Crystal; Space group; Functional; Remark; Result
Cu1 Mg8 Pt2; Immm, No. 71; r²SCAN; -; "density of states at the Fermi energy including spin-orbit interaction 0.34 per eV per atom; cohesive energy per atom with spin-orbit coupling (SOC) 2.94 eV atom⁻¹"
Nb2 Pd1 Sn1; Immm, No. 71; r²SCAN; -; ρλ product along the least favorable axis 25.0 ×10⁻¹⁶ Ω m²
Ba3 In1 N1; C2/m, No. 12; r²SCAN+rVV10; metallic, and in good metals electrons carry most of the heat; "K/G 2.63; longitudinal sound velocity vL 2.51 km s⁻¹; vt 1.26 km s⁻¹; Debye velocity 1.41 km s⁻¹; Debye temp. 128 K; minimum lattice thermal conductivity κ_min 0.26 W m-1 K-1"
FeCoRh4Ga2; P4/mmm; r²SCAN; -; D(EF) 0.18 per eV per atom
Ba2 In1 Se5 Tb1; Cmc21, No. 36; r²SCAN+rVV10; -; "Ba 5p PDOS per atom integrated over occupied states 6.0; occupied Ba 5p band center relative to the valence band maximum -12.17 eV; Tb 5d PDOS per atom integrated over occupied states 1.8; In 5s PDOS per atom integrated over occupied states 1.0; occupied In 5s band center relative to the valence band maximum -5.91 eV; In 5p PDOS per atom integrated over occupied states 1.6"
Ag1 Au3 La2 Si4; P-4m2, No. 115; r²SCAN; -; "elastic constant C11 160 GPa; elastic constant C12 78.4 GPa; elastic constant C13 91.0 GPa; elastic constant C33 159 GPa; elastic constant C44 53.5 GPa; elastic constant C66 47.6 GPa"
La5In2Te2; Cmce; r²SCAN+rVV10; -; "In 5p PDOS per atom integrated over occupied states 2.2; In 5p-band center vs. EF (occupied states) -1.21 eV; Te 5s PDOS per atom integrated over occupied states 1.6; Te 5s-band center vs. EF (occupied states) -12.05 eV; Te 5p PDOS per atom integrated over occupied states 4.4; Te 5p-band center vs. EF (occupied states) -3.84 eV"
Ac1 K2 Pu1 Te4; P2/m, No. 10; r²SCAN+rVV10; -; energy separation to the next valence band of the same spin 0.02 eV
Cs2 Rb1 Sb2 Sn1; Ibam, No. 72; r²SCAN+rVV10; -; "unscreened Drude plasma energy 1.68 eV; smallest principal Drude plasma energy ħω_p 0.48 eV; lowest plasmon excitation energy 0.81 eV; interband threshold energy Eib 0.98 eV; extent of the optically clear region above the plasmon energy 0.16 eV; percentage of solar radiation absorbed by an opaque slab 68 %"
C16H19ClFN; P-1, No. 2; r²SCAN+rVV10; -; splitting of the top two valence bands 0.00 eV
NbAuZn; I4mm; r²SCAN; -; "unscreened Drude plasma energy 5.30 eV; smallest principal Drude plasma energy ħω_p 4.34 eV; lowest plasmon excitation energy 14.04 eV; LSPR quality factor −ε′/ε″ (λ = 633 nm) 0.04; percentage of solar radiation absorbed by an opaque slab 40 %; T_vis of a 10 nm film 26 %"
Au1 Ru1 Zr2; P4/mmm, No. 123; r²SCAN; -; D(EF) 0.77 per eV per atom
Al4 Ca2 Ni1 Sn2; I4/mmm, No. 139; r²SCAN; -; "unscreened Drude plasma energy 2.65 eV; smallest principal Drude plasma energy ħω_p 1.86 eV; lowest plasmon excitation energy 14.04 eV; percentage of solar radiation absorbed by an opaque slab 50 %; T_vis of a 10 nm film 15 %; hyperbolic bandwidth 0.00 eV"
BiWO4; Cmcm; r²SCAN+U; -; "mean Bader effective charge QB of Bi 1.99 e; mean Bader effective charge QB of W 2.90 e; mean Bader effective charge QB of O -1.22 e"
Au2 Ge7 Ni4; C2/m, No. 12; r²SCAN; -; "unscreened Drude plasma energy 4.17 eV; smallest principal Drude plasma energy ħω_p 2.60 eV; lowest plasmon excitation energy 17.06 eV; LSPR quality factor −ε′/ε″ (λ = 633 nm) 0.10; percentage of solar radiation absorbed by an opaque slab 37 %; T_vis of a 10 nm film 17 %"
Fe3Sb4O6F6; R3m; r²SCAN+U; -; magnetization M 0.0 μB per atom
O8 V2 Zn3; C2/c, No. 15; r²SCAN; -; elastic constant C46 5.0 GPa
NiPd2Sn4; R-3m; r²SCAN; -; "absolute value of the nuclear quadrupole coupling constant of palladium 66.0 MHz; highest nuclear quadrupole resonance frequency of palladium 19.8 MHz"
Cu1 Ni1; P-3m1, No. 164; r²SCAN; -; "Ni 3d PDOS per atom integrated over occupied states 8.8; Ni 3d-band center vs. EF (occupied states) -2.16 eV; Cu 3d PDOS per atom integrated over occupied states 9.8; Cu 3d-band center vs. EF (occupied states) -2.99 eV"
Ac2 Pa1 Rb2 S6; C2/m, No. 12; r²SCAN+rVV10; -; "energy above the hull (EAH) 66 meV atom⁻¹; cohesive energy 5.23 eV atom⁻¹; density 4.68 g/cm^3; ΔHf (incl. SOC) -2.078 eV atom⁻¹"
Li5 O5 Os1; C2/m, No. 12; r²SCAN; -; cohesive energy per atom with spin-orbit coupling (SOC) 4.58 eV atom⁻¹
K2 Mn1 Rh2 S6; C2/m, No. 12; r²SCAN; -; "shortest Mn–S bond length 2.37 Å; shortest Rh–S bond length 2.39 Å; shortest K–S bond length 3.14 Å"
F7 La1 Sr2; P3m1, No. 156; r²SCAN; -; "rigidity modulus 30.0 GPa; elastic modulus 80.7 GPa; Poisson's coefficient ν 0.35; density 5.01 g/cm^3; K 87.2 GPa; A^U 1.3"
Ca1 Mo1 O6 Y2; P1, No. 1; r²SCAN+U; -; "average Bader volume of Ca 11.6 Å^3; average Bader volume of Y 12.9 Å^3; average Bader volume of Mo 11.1 Å^3; average Bader volume of O 14.7 Å^3"